First-principles data

hexagonal YFO [P63/mmc, #194]
functional: r²SCAN
remark: not the ground state
largest atomic spin magnetic moment: 4.124 Bohr magnetons

TaMo5 [P2/m, #10], +3% uniaxial strain parallel to [010]
functional: LDA
longest Mo–neighbour distance in the first coordination sphere: 3.168 Å
average strain perpendicular to the loading direction: -0.911 %